Q: What does HSE06 give for C on O's site next to a vacancy of O in HfO2 (Pca21) (charge +1, spin 1/2, on the O site with 4 Hf at a mean 2.18 Å and the O site with 4 Hf at a mean 2.18 Å, about C1 symmetry, nucleus: O with 3 Hf at 2.02 to 2.21 Å, 2.51 Å from the atom with the most spin) (remark: this charge is never the stable one; the electron may be partly the host's own)?
A: The isotropic ¹⁷O hyperfine coupling a is -41.3 MHz, the axial ¹⁷O hyperfine coupling b (A∥ = a + 2b) is -12.1 MHz, the quadrupole coupling eQVzz/h of ¹⁷O is 2.00 MHz, the field-gradient asymmetry η is 0.14, the net spin on the atom (in its Voronoi cell) is 0.077 electrons and the net s spin on the atom (in its PAW sphere) is 0.005 electrons.